Crystal; Space group; Theory; Result
iridium diphosphide; P21/c, monoclinic; r²SCAN; "hole mass (at 17° from c) 0.28 m_e; hole mass (along b) 0.29 m_e; hole mass (at 17° from the normal to the bc plane) 1.6 m_e"
Li2Ba2USe5; C2/m, monoclinic; r²SCAN+rVV10; distance to the next valence band of its spin 0.36 eV
La12Ni6Ag; Im-3, cubic; r²SCAN; "unscreened plasma energy of free electrons 2.12 eV; lowest plasmon 10.64 eV; plasmonic quality −ε1/ε2 at 633 nm 0.47; sunlight absorbed by an opaque piece 36 %; daylight through a 10 nm film 27 %; mean interband ε2 from 800 to 2500 nm 51"
NbRh2Pt6; C2/m; r²SCAN; states at the Fermi level 1.06 per eV per atom
CeBeSc2N4; Cmcm; r²SCAN; "energy above hull 31 meV/atom; cohesive energy 6.15 eV/atom; density 5.43 g/cm³"
LaCrWO6; P-31c, trigonal; r²SCAN+U; "electrons per atom (filled shells, La 5d) 1.0; band centre from the valence band top (filled shells, La 5d) -3.93 eV; electrons per atom (filled shells, La 4f) 0.2; band centre from the valence band top (filled shells, La 4f) -2.78 eV; electrons per atom (filled shells, Cr 3d) 4.1; band centre from the valence band top (filled shells, Cr 3d) -2.06 eV"
Sr2Mg3ZnGe4; P-4m2, tetragonal; r²SCAN; energy of formation -0.4 eV per atom
Mg3Zn2In; P4/mmm; r²SCAN; "field gradient Vzz (Zn) 0.41 ×10²¹ V/m²; field gradient's asymmetry (Zn) 0.00; quadrupole coupling size (Zn) 1.20 MHz; highest NQR line (Zn) 0.361 MHz; field gradient Vzz (In) -1.59 ×10²¹ V/m²; field gradient's asymmetry (In) 0.00"